First-principles data

SiO2 (amorphous, Si:OH = 6:1, model formula Si36O75H6), reaction Si-O + NH3 → Si-NH2 + H-O of one molecule with one Si-O bond, IS, molecule beside a single 1.64 Å bond chosen for low E_TS, 4 O around the attacked Si and 2 Si around the leaving O, whose other bond lies at 120° to this one by r2SCAN+rVV10 (remark: the glass is a bond-switching model) → Bader charge on the attacked Si atom 3.25 e, AIM charge on the departing oxygen atom -1.63 e, Bader charge on the N atom of the molecule -1.39 e, Bader charge on the transferred H atom 0.47 e
amorphous InGaZnO_x (In/Ga/Zn molar ratio 4/2/3), In atom (bonded to 5 O and 1 H; to 6 O without the defect; 1.92 Å from the defect) at an O vacancy holding one H (charge +1; as H on metal; the missing O was bonded to 2 In and 1 Ga; nearest metals Ga at 1.6 Å, In at 2.1 Å, In at 2.9 Å, In at 3.1 Å and Ga at 3.2 Å) by r²SCAN (remark: such values missed their lab check, which had only other elements; a learned potential made the glass) → C_Q (e²qQ/h) of ¹¹⁵In -261 MHz, quadrupolar asymmetry 0.37